Computed values

Q: What does vdW-DF2 give for HgI<sub>4</sub>Sr<sub>2</sub> in No. 166?
A: The elastic modulus C<sub>33</sub> is 10.63 GPa, the elastic modulus C<sub>44</sub> is 3.85 GPa and the Poisson's ratio (Voigt–Reuss–Hill average) is 0.278.

Q: What does B3LYP give for CdMg<sub>2</sub>O<sub>4</sub>Zn in No. 99?
A: The computed band-gap energy is 2.5 eV.

Q: What does HISS give for B<sub>2</sub>Ir<sub>2</sub>LaN in No. 69?
A: The mean atomic volume is 13 Å3/atom.

Task: estimate the hybrid DFT (HSE06) result for Co<sub>4</sub>MoZr in No. 216.
Answer: N(E) within ~0.2 eV of E<sub>F</sub> 1.110 states/eV per atom